HCOO/Ru(0001) (methylcyclopentadienyl precoverage 1.9 nm⁻²) (1.59 nm² cell) was studied in optB88-vdW//rev-vdW-DF2 (remark: the same calculation in rev-vdW-DF2 missed its lab check on clean surfaces; the clean surface's cell may differ in width), where its ΔΔE_ads vs. clean surface (positive = weaker binding) equals -0.27 eV.
Within r2SCAN+rVV10//rev-vdW-DF2, H2 on Co/Si-terminated CoSi(100) with 17.9 preadsorbed H atoms/nm² (1.17 nm² cell) (remark: the same calculation in rev-vdW-DF2 missed its lab check on clean surfaces; the slab's lower magnetic state isn't used; it binds differently on the clean surface) is found to have a ΔΔE_ads vs. clean surface (positive = weaker binding) of 0.77 eV.
CH3O adsorbed on Ir(211) precovered with 1.6 (Cp) per nm² (1.82 nm² cell) was studied in r2SCAN+rVV10//rev-vdW-DF2 (remark: the same calculation in rev-vdW-DF2 missed its lab check on clean surfaces; the clean surface's cell may differ in width), where its ΔΔE_ads vs. clean surface (positive = weaker binding) equals 0.14 eV.
Within r2SCAN+rVV10//rev-vdW-DF2, CHOH on Mo(321) precovered with 1.2 ethylbenzene molecules per nm² (1.67 nm² cell, PhEt: ethylbenzene) (remark: the same calculation in rev-vdW-DF2 missed its lab check on clean surfaces; the clean surface's cell may differ in width) is found to have a ΔΔE_ads vs. clean surface (positive = weaker binding) of -0.08 eV.
AlI3 adsorbed on Al/Sc-terminated Al3Sc(111) precovered with 2.5 (MeCp) per nm² (2.03 nm² cell) was studied in optB88-vdW//rev-vdW-DF2 (remark: the same calculation in rev-vdW-DF2 missed its lab check on clean surfaces; the surface itself rearranges; it may split as it lands; may include a further rebuilding of the surface; the clean surface's cell may differ in width), where its ΔΔE_ads vs. clean surface (positive = weaker binding) equals 0.90 eV.
Within r2SCAN+rVV10//rev-vdW-DF2, atomic Cl adsorbed on Ni/Si-terminated NiSi(111) precovered with 1.9 (EtCp) per nm² (1.54 nm² cell) (remark: the same calculation in rev-vdW-DF2 missed its lab check on clean surfaces; the clean surface's cell may differ in width) is found to have a ΔΔE_ads vs. clean surface (positive = weaker binding) of -0.10 eV.
Within r2SCAN+rVV10//rev-vdW-DF2, Co(CO)3(NO) adsorbed on Si-terminated CoSi2(111) precovered with 5.4 CH3 per nm² (1.12 nm² cell) (remark: the same calculation in rev-vdW-DF2 missed its lab check on clean surfaces; the surface itself rearranges; it binds differently on the clean surface) is found to have a ΔΔE_ads vs. clean surface (positive = weaker binding) of -0.68 eV.
TaBr5/Al3Ta(110) (Al termination, C2H5 precoverage 5.0 nm⁻²) (1.4 nm² cell) was studied in r2SCAN+rVV10//rev-vdW-DF2 (remark: the same calculation in rev-vdW-DF2 missed its lab check on clean surfaces; it binds differently on the clean surface), where its ΔΔE_ads vs. clean surface (positive = weaker binding) equals 2.07 eV.
Ti(CH3)Cl3 adsorbed on Al-terminated γ-TiAl(110) precovered with 6.6 C2H5 per nm² (1.37 nm² cell) was studied in r2SCAN+rVV10//rev-vdW-DF2 (remark: the same calculation in rev-vdW-DF2 missed its lab check on clean surfaces; the surface itself rearranges; an adsorbed state may be short-lived; may include a further rebuilding of the surface; the slab's lower magnetic state isn't used; it binds differently on the clean surface), where its ΔΔE_ads vs. clean surface (positive = weaker binding) equals 2.03 eV.
Within RPBE//rev-vdW-DF2, SiH2Cl2 adsorbed on Si-terminated MnP-type RhSi(011) (axes b < a < c) precovered with 4.4 PF3 per nm² (1.58 nm² cell) (remark: the same calculation in rev-vdW-DF2 missed its lab check on clean surfaces; an adsorbed state may be short-lived) is found to have a ΔΔE_ads vs. clean surface (positive = weaker binding) of -0.08 eV.
H on hfac-precovered Rh(211) (2.2 hfac nm⁻²) (1.78 nm² cell, hfac: hexafluoroacetylacetonate) was studied in RPBE//rev-vdW-DF2 (remark: the same calculation in rev-vdW-DF2 missed its lab check on clean surfaces; the layer rearranges into a lower form than its reference; the search may have missed a lower arrangement of the layer; the clean surface's cell may differ in width), where its ΔΔE_ads vs. clean surface (positive = weaker binding) equals 0.15 eV.
Al(CH3)2Cl on Al/Ni-terminated NiAl(110) with 7.5 preadsorbed CH3 per nm² (0.94 nm² cell) was studied in RPBE//rev-vdW-DF2 (remark: the same calculation in rev-vdW-DF2 missed its lab check on clean surfaces; an adsorbed state may be short-lived; the layer has a lower arrangement that the search missed; it binds differently on the clean surface), where its ΔΔE_ads vs. clean surface (positive = weaker binding) equals 0.51 eV.
Within r2SCAN+rVV10//rev-vdW-DF2, atomic H adsorbed on Si-terminated C54-TiSi2(111) precovered with 1.7 C6H6 per nm² (1.82 nm² cell) (remark: the same calculation in rev-vdW-DF2 missed its lab check on clean surfaces; the clean surface's cell may differ in width) is found to have a ΔΔE_ads vs. clean surface (positive = weaker binding) of 0.04 eV.
Within RPBE//rev-vdW-DF2, SiH3N(CH3)2 adsorbed on Si-terminated IrSi(011) (axes b < a < c) precovered with 2.5 CH2CHCH2 per nm² (1.57 nm² cell) (remark: the same calculation in rev-vdW-DF2 missed its lab check on clean surfaces; the layer rearranges into a higher form than its reference, and a lower one may exist; it may split as it lands; a pose with a barely broken bond is lower; an adsorbed state may be short-lived) is found to have a ΔΔE_ads vs. clean surface (positive = weaker binding) of 1.69 eV.
Within r2SCAN+rVV10//rev-vdW-DF2, SiHI3 adsorbed on Ni-terminated δ-Ni2Si(100) (axes b < a < c) precovered with 15.3 Si per nm² (1.05 nm² cell) (remark: the same calculation in rev-vdW-DF2 missed its lab check on clean surfaces; an adsorbed state may be short-lived; it may split as it lands; the clean surface was searched harder than the layer; it binds differently on the clean surface) is found to have a ΔΔE_ads vs. clean surface (positive = weaker binding) of 1.87 eV.
Within rev-vdW-DF2, SiH2CH3 adsorbed at 4.0 N(CH3)2 nm⁻² precoverage on the Si-terminated tetragonal WSi2(112) surface (1.24 nm² cell) (remark: this method missed its lab check on clean surfaces; an adsorbed state may be short-lived) is found to have a ΔΔE_ads vs. clean surface (positive = weaker binding) of 0.53 eV.
Within optB88-vdW//rev-vdW-DF2, adsorbed SiH2Cl on tetragonal MoSi2(112) (Si termination, 16.9 F/nm² preadsorbed) (1.24 nm² cell) (remark: the same calculation in rev-vdW-DF2 missed its lab check on clean surfaces; the surface itself rearranges; the layer rearranges into a higher form than its reference, and a lower one may exist; an adsorbed state may be short-lived; the layer has a lower arrangement that the search missed; may include a further rebuilding of the surface) is found to have a ΔΔE_ads vs. clean surface (positive = weaker binding) of 1.48 eV.